RuAl2 in Fddd, -2% biaxial strain in the (001) plane
functional: DFT (PBEsol)
mean atomic volume: 13.3 Å3/atom